DFT results

According to DFT (r2SCAN), Ga10AgLa2 [I4/mmm] has a D(EF) of 0.25 per eV per atom.
According to DFT (r2SCAN), Bi2TmLi3Se6 [C2/m] (remark: 4f levels left out) has a calculated E_gap of 2.0 eV.
According to r²SCAN+rVV10, Sb4As2Se3 [C2/m] has a L* of 82, a CIELAB a* of 0.00, a b* (CIELAB color) of -1 and a chroma C* of 1.
According to r²SCAN+rVV10, C4H4MnN8O2 [P2_1/c] has a stiffness coefficient c44 of 8.0 GPa, a stiffness coefficient c55 of 7.9 GPa, a stiffness coefficient c66 of 7.1 GPa, a stiffness coefficient c15 of 5.4 GPa, a stiffness coefficient c25 of -6.2 GPa and a stiffness coefficient c35 of 9.1 GPa.
At the r²SCAN+U level, KCeTiO4 [P4/nmm] shows a calculated E_gap of 0.3 eV.
At the DFT (r2SCAN) level, IrCo4Ti [F-43m] shows a Ti magnetic moment of -0.65 μ_B, a Co magnetic moment of 1.90 μ_B and an Ir magnetic moment of 0.65 μ_B.
According to DFT (r2SCAN), Al5Mg3 [P6_3/mmc] has an imaginary part of the interband dielectric function at 3 eV of 7.9 and an imaginary part of the interband dielectric function at 5 eV of 1.8.
According to r²SCAN+rVV10, HgIn2Se3S [P1] has an electric field gradient Vzz at S of -7.78 ×10²¹ V/m², an EFG asymmetry (S) of 0.32, a size of the S NMR quadrupolar coupling CQ of 13.1 MHz and a max. NQR freq. (S) of 6.64 MHz.
At the DFT (r2SCAN) level, Au6Cu5 [Immm] shows an elastic shear modulus of 22.5 GPa, a Young modulus of 64.2 GPa, a transverse contraction ratio of 0.42, a density ρ of 14.8 g/cm^3, an inverse volume compressibility of 141 GPa and a universal anisotropic index of 8.4.
According to DFT (r2SCAN), Ta2Ti3B6 [Cmmm] has an average interband ε₂ between 800 and 2500 nm of 26.
According to DFT (r2SCAN), SrCu2Al3 [Cmcm] has a bulk modulus B of 77 GPa.
According to DFT (r2SCAN), Ni5Sr2Ge4 [Fmmm] has a Fermi-level DOS projected onto Sr 4d orbitals (per eV per Sr atom) of 0.51, a Fermi-level DOS projected onto Ni 3d orbitals (per eV per Ni atom) of 0.72, a Fermi-level DOS projected onto Ge 4s orbitals (per eV per Ge atom) of 0.046 and a Fermi-level DOS projected onto Ge 4p orbitals (per eV per Ge atom) of 0.50.
According to r²SCAN+U, Ga2CoTeO6 [C2/c] has an electron effective mass m* of 2.30 m0.
According to r²SCAN+rVV10, C8H10O2 [P2_1/c] has a number of electrons in occupied 2p states per C atom of 2.8, an occupied C 2p band centre relative to the VBM of -4.98 eV, a number of electrons in occupied 1s states per H atom of 0.7, an occupied H 1s band centre relative to the VBM of -5.64 eV, a number of electrons in occupied 2p states per O atom of 4.6 and an occupied O 2p band centre relative to the VBM of -4.96 eV.
According to DFT (r2SCAN), Al3Y2La [P4/mmm] has a formation energy from the elements of -0.4 eV atom⁻¹.
According to r²SCAN+U+rVV10, MnCa2TlCl8 [P2/m] has an electron mass parallel to the b-axis of 1.3 m0 and a me* along [10−1] of 3.5 m0.
At the DFT (r2SCAN) level, Pd4NiCa2Ge3 [P-4m2] shows a number of electrons in occupied 4p states per Ge atom of 3.1 and a Ge 4p-band center vs. EF (occupied states) of -3.33 eV.
At the r²SCAN+rVV10 level, RbKNaAs [P-3m1] shows a convex hull distance ΔE_hull of 0.0 meV per atom, a cohesive energy per atom of 1.98 eV atom⁻¹ and a density ρ of 2.77 g/cm^3.
At the DFT (r2SCAN) level, AlCuNi2 [Cmmm] shows a L* of 81, a CIELAB a* of 2, a b* (CIELAB color) of 6 and a chroma C* of 6.
At the DFT (r2SCAN) level, Ir3RhY2Ge4 [P-4m2] shows a bare plasma frequency ωpl of 3.92 eV, an rms Fermi velocity ⟨v_F²⟩^(1/2) of 4.73 ×10⁵ m/s, an electrical resistivity times electron MFP of 16.3 ×10⁻¹⁶ Ω m², a minimum plasma energy ħω_p of 2.19 eV, a maximum plasma frequency of 4.55 eV and a product of resistivity and electron mean free path along the most favourable axis of 12.4 ×10⁻¹⁶ Ω m².
According to DFT (r2SCAN), GaMgNd [P-62m] has a nearest-neighbour Mg–Ga distance of 2.88 Å and a nearest-neighbour Nd–Ga distance of 3.15 Å.
According to r²SCAN+rVV10, C14H20AuNS [P-1] has a size of the S NMR quadrupolar coupling CQ of 29.9 MHz and a max. NQR freq. (S) of 15.7 MHz.
According to DFT (r2SCAN), IrMnTi2 [Fm-3m] has a formation energy from the elements of -0.7 eV atom⁻¹.
According to r²SCAN+rVV10, C8H6N2O4 [C222_1] has a mh* along b of 2.0 m0, an a-axis hole mass mh,a of 2.1 m0 and a mh* along c of 18 m0.
According to r²SCAN+U, CaVC2O6 [R-3] has a rate of change of the band gap with pressure of -32.9 meV/GPa, a calculated V(dE_g/dV) of 3.13 eV, a calculated rate of change of the minimum vertical gap with the natural logarithm of volume of 2.82 eV, a logarithmic volume derivative of the magnetic moment of 0.01 and an inverse volume compressibility of 95.3 GPa.
According to r²SCAN+U, CuV2O10P2 [P2_1/c] has a formation energy from the elements of -2.3 eV atom⁻¹.
According to DFT (r2SCAN), KW2O9As [P2_12_12_1] has a ⟨q_Bader⟩(K) of 0.91 e, a ⟨q_Bader⟩(W) of 3.15 e, a ⟨q_Bader⟩(As) of 2.88 e and a ⟨q_Bader⟩(O) of -1.12 e.
According to DFT (r2SCAN), ZnPd3Sr6 [P2_1/m] has a D(EF) of 0.51 per eV per atom.
At the DFT (r2SCAN) level, Rh4HfSc2Y [R-3m] shows a stiffness coefficient c11 of 205 GPa, a stiffness coefficient c12 of 130 GPa, a stiffness coefficient c13 of 112 GPa, a stiffness coefficient c33 of 195 GPa, a stiffness coefficient c44 of 25.3 GPa and a stiffness coefficient c14 of -19.2 GPa.
According to DFT (r2SCAN), ZnCuNi2 [Cm] has an imaginary part of the interband dielectric function at 3 eV of 11 and an imaginary part of the interband dielectric function at 5 eV of 9.7.
At the DFT (r2SCAN) level, Zn5Ni5La2 [Pmmm] shows a D(EF) of 0.62 per eV per atom.
At the DFT (r2SCAN) level, CrMo [Imma] shows a R(450 nm) of 59 %, a R(550 nm) of 62 %, a R(633 nm) of 65 % and a R(650 nm) of 66 %.